| Crystal | Space group | Case | Functional | Result |
|---|---|---|---|---|
| HfO2 (hafnium oxide) | P2_1/c | baddeleyite structure, axes a < b < c, β = 100°, in compression along [100], other stresses relaxed | r2SCAN | stored elastic energy at 12% strain in compression 100.6 meV/atom; stored elastic energy at 14% strain in compression 127.4 meV/atom |
| Si (silicon) | Fd-3m | periodically ordered alloy containing 1 Bi_Si per 16 Si lattice sites, neutral Si15Bi cell of symmetry F-43m, in shear on (111) along [11-2], other stresses relaxed | r2SCAN | strain energy at 21% shear strain 86.3 meV/atom; strain energy at 24.5% shear strain 116.5 meV/atom; strain energy at 28% shear strain 149.3 meV/atom; strain energy at 31.5% shear strain 183.7 meV/atom; strain energy at 35% shear strain 219.1 meV/atom; strain energy at 38.5% shear strain 254.8 meV/atom |
| Ru | Fm-3m | in tension along [100], other stresses relaxed | r2SCAN | elastic strain energy per atom under a tensile strain of 1% 1.4 meV/atom; elastic strain energy per atom under a tensile strain of 2.5% 8.5 meV/atom; elastic strain energy per atom under a tensile strain of 5% 33.7 meV/atom |
| AlN (aluminum nitride) | P6_3mc | periodically ordered alloy containing 1 Cd_Al per 8 Al lattice sites, wurtzite structure, neutral Al7CdN8 cell of symmetry P3m1, in shear on (10-10) along [-12-10], other stresses relaxed | r2SCAN | strain energy at 21% shear strain 126.8 meV/atom; strain energy at 24.5% shear strain 165.6 meV/atom; strain energy at 26.2% shear strain 185.0 meV/atom; strain energy at 28% shear strain 203.8 meV/atom |
| C (carbon) | P6_3/mmc | graphitic structure, in tension along [0001], other stresses relaxed | r²SCAN+rVV10 | elastic strain energy per atom under a tensile strain of 15% 13.6 meV/atom; elastic strain energy per atom under a tensile strain of 17.5% 16.7 meV/atom; elastic strain energy per atom under a tensile strain of 20% 19.8 meV/atom; elastic strain energy per atom under a tensile strain of 22.5% 22.8 meV/atom |
| Ta | Im-3m | in tension along [100], other stresses relaxed | r2SCAN | elastic strain energy per atom under a tensile strain of 1% 0.8 meV/atom; elastic strain energy per atom under a tensile strain of 2.5% 4.7 meV/atom; elastic strain energy per atom under a tensile strain of 5% 18.8 meV/atom; elastic strain energy per atom under a tensile strain of 7.5% 40.4 meV/atom; elastic strain energy per atom under a tensile strain of 10% 67.1 meV/atom; elastic strain energy per atom under a tensile strain of 12.5% 98.1 meV/atom |
| GaAs (gallium arsenide) | F-43m | in tension along [211], other stresses relaxed | r2SCAN | elastic strain energy per atom under a tensile strain of 1% 0.9 meV/atom; elastic strain energy per atom under a tensile strain of 2.5% 5.3 meV/atom; elastic strain energy per atom under a tensile strain of 5% 20.5 meV/atom; elastic strain energy per atom under a tensile strain of 7.5% 44.7 meV/atom; elastic strain energy per atom under a tensile strain of 10% 76.5 meV/atom; elastic strain energy per atom under a tensile strain of 12.5% 114.5 meV/atom |
| SiC (silicon carbide) | P6_3mc | 4H polytype, in shear on (10-11) along [-12-10], other stresses relaxed | r2SCAN | strain energy at 1.4% shear strain 1.3 meV/atom; strain energy at 3.5% shear strain 8.1 meV/atom; strain energy at 7% shear strain 32.3 meV/atom; strain energy at 10.5% shear strain 71.7 meV/atom; strain energy at 14% shear strain 125.2 meV/atom; strain energy at 17.5% shear strain 191.4 meV/atom |